compound & symmetry & case & method & remark & result \\
\hline
monoclinic Sr2SiO4 & - & Rb-for-Sr substitution (Rb_Sr) (8-fold site), 1/8 substitution & MACE-MPA-0 (machine-learned potential) & - & ΔE_sub 4.25 eV \\
Zr-Mo-In compound Zr4MoIn3 & No. 123 & neutral missing In atom (v_In) (12-fold site), 32-atom cell, μi = μi(pure element) & r²SCAN+SOC & - & formation energy 1.91 eV \\
B2 NiAl & - & W-for-Al substitution (W_Al), 1/16 substitution & r2SCAN & - & ΔE_sub 2.46 eV \\
(110) Ag1 As1 Ba1 Te3 surface & No. 11 & film thickness 11.6 Å & r2SCAN & - & computed bandgap energy 1.06 eV \\
TaMo6 & I4/mmm & (100) surface, 4.7 Å film & HSE06 & - & computed bandgap energy 0.00 eV \\
strontium palladium antimonide (Sr3Pd4Sb4) & No. 71 & neutral native Pd interstitial (Pd_i), 33-atom cell, μi = μi(pure element) & HSE06 & doubtful: it includes the strain energy of another functional's geometry & formation energy -0.41 eV \\
strontium gallium oxide (SrGa2O4) & No. 40 & neutral missing O atom (v_O) (site 1 of 3), 42-atom cell, μi = μi(pure element) & PBEsol & - & formation energy 3.92 eV \\
(010) ordered CsCuS0.5Se0.5 surface & No. 38 & film thickness 5.4 Å & r2SCAN & - & ionization potential 2.14 eV \\
yttrium nickel palladium silicide (Y2NiPdSi) & No. 8 & - & LDA & doubtful: it includes the strain energy of another functional's geometry & E_mix (ref. Y2Ni2Si and Y2Pd2Si, both Immm) 2.093 meV per atom \\
Sc4GeBiTe2 & P2/m & - & BEEF-vdW & - & density of states within about 0.4 eV of the Fermi energy 0.427 states/eV per atom \\
ordered In0.25Al0.75P0.25As0.75 & No. 156 & neutral Al-on-In antisite (Al_In), 32-atom cell, μi = μi(pure element) & r²SCAN+D3(BJ)-ATM & - & formation energy -0.76 eV \\
titanium cobalt boride (Ti2Co6B) & No. 225 & (111)-oriented surface, film thickness 4.2 Å & PBEsol & - & density of states within about 0.2 eV of the Fermi energy 1.299 states/eV per atom; spin polarization ratio near the Fermi energy -62.38 %; largest local spin magnetic moment μ_spin 0.897 Bohr magnetons \\
ordered Ba0.0625Sr0.9375 & No. 123 & - & optB88-vdW & - & density of states within about 0.4 eV of the Fermi energy 1.432 states/eV per atom \\
Ag-Cu compound Ag3Cu7 & No. 166 & - & BEEF-vdW & - & density of states within about 0.4 eV of the Fermi energy 0.281 states/eV per atom \\
L11 PtCu & No. 166 & Sn-for-Pt substitution (Sn_Pt), 1/16 substitution & r2SCAN & - & density of states within about 0.4 eV of the Fermi energy 0.468 states/eV per atom \\
Pt-Ni-Cu-Al compound Pt2NiCuAl6 & No. 156 & (11-20)-oriented surface, film thickness 8.3 Å & PBEsol & - & E_surf 1.58 J/m² \\
YZn2Ga2 & I4/mmm & - & r²SCAN+D3(BJ)-ATM & - & density of states within about 0.2 eV of the Fermi energy 0.214 states/eV per atom \\
Sr-Au compound Sr2Au & No. 140 & Zn-for-Au substitution (Zn_Au), 1/8 substitution & r2SCAN & - & density of states within about 0.4 eV of the Fermi energy 0.772 states/eV per atom \\
scandium rhodium nickel boride (ScRh2NiB) & No. 123 & Co-for-Rh substitution (Co_Rh), 1/12 substitution & r²SCAN+rVV10 & - & density of states within about 0.4 eV of the Fermi energy 0.175 states/eV per atom \\
ordered CaPd2Sn0.5Ge1.5 & No. 21 & Zn-for-Ge substitution (Zn_Ge) (4-fold site), 1/9 substitution & LDA & doubtful: it includes the strain energy of another functional's geometry & ΔE_sub -0.07 eV \\
Ge1 S1 Se3 Zr1 & No. 36 & nanosheet, number of layers: 1 & r²SCAN+D3(BJ) & - & electron affinity 4.05 eV \\
HfTiSnS6 & - & neutral S vacancy (site 1 of 2) in a sheet, 36-atom cell & HSE06 & - & electron affinity 5.34 eV \\
cadmium tin oxide (CdSn3O4) & No. 11 & F-for-O substitution (F_O) (site 1 of 4), 1/16 substitution & r2SCAN & doubtful: it includes the strain energy of another functional's geometry & ΔE_sub -1.23 eV \\
Au-In-Sn compound Au2InSn & No. 160 & - & PET-OMat-S (machine-learned potential) & - & volume 23.9 Å3/atom \\